First-principles data

| Formula | Space group | Case | Theory | Remark | Result |
|---|---|---|---|---|---|
| Si_Se in free-standing monolayer 1T-ZrSe$_2$ | - | - | r²SCAN+rVV10 | depends on the cell's size; a carrier spreads over the cell; one charge is never the lowest in HSE06 (negative U); such values missed their lab check | charge-state transition level (0/1-) referenced to the VBM 0.79 eV; charge-state transition level (0/1-) under the CBM 0.05 eV; absolute (0/-1) transition level (vacuum level = 0) -5.20 eV |
| 4H-silicon carbide | - | complex of an O interstitial defect and a Si-on-C antisite defect (O$_{\mathrm{i}}$–Si$_{\mathrm{C}}$), hexagonal C site, spin moment 0 μB in charge state +2 and 1 μB in charge state +1, metastable in charge state +1 | HSE | one charge is never the lowest (negative U) | charge-state transition level (2+/1+) referenced to the VBM 1.73 eV; charge-state transition level (2+/1+) under the CBM 1.41 eV |
| 1T-HfS2 | P-3m1 | Mo on Hf's site | DD-RSH-CAM | less sure for a partly filled d or f shell; a charge may not be stable | charge-state transition level (2+/1+) referenced to the VBM 0.01 eV; charge-state transition level (2+/1+) under the CBM 2.06 eV |
| c-boron nitride | - | Ar interstitial defect (Ar$_{\mathrm{i}}$) | DD-RSH-CAM | the carriers may be the host's own; a lower state may be missing; this method missed its lab check | charge-state transition level (2+/1+) referenced to the VBM 3.06 eV; charge-state transition level (2+/1+) under the CBM 3.48 eV |
| ordered Mg$_{0.5}$Zn$_{0.5}$O | Pmc2$_1$ | P interstitial defect (P$_{\mathrm{i}}$), ordered alloy | r²SCAN with HSE06 band edges | a lower state may be missing; the host's gap may be too narrow | charge-state transition level (1+/0) referenced to the VBM 2.57 eV; charge-state transition level (1+/0) under the CBM 1.29 eV |
| zircon-type hafnium orthosilicate | - | complex of a N-on-O substitution and a La-on-Hf substitution (NO–LaHf), most stable geometry for each charge state | HSE | the pair may not be bound; not checked against measurements | charge-state transition level (0/1-) referenced to the VBM 2.08 eV; pressure coefficient of ε(0/-1) − E$_V$ 0 meV/GPa; pressure coefficient of the depth of the (0/-1) charge transition level below the conduction band edge 24 meV/GPa |
| monoclinic gallium(III) oxide | - | P-on-O substitution (PO), O site, CN = 3 (Ga), d$_{avg}$ = 1.91 Å, M = 0 μB (q = +1), 1 μB (q = 0), metastable at q = +1 | HISS | one charge is never the lowest (negative U); this method missed its lab check | charge-state transition level (1+/0) referenced to the VBM 3.76 eV; charge-state transition level (1+/0) under the CBM 1.63 eV |
| diamond-cubic Ge | Fd-3m | Ga on Ge's site next to In on Ge's site, net spin 1 μB at charge -1 and 0 μB at charge -2 | HISS | the pair isn't bound at some charges; this method missed its lab check | charge-state transition level (1-/2-) referenced to the VBM 0.55 eV; charge-state transition level (1-/2-) under the CBM 0.51 eV |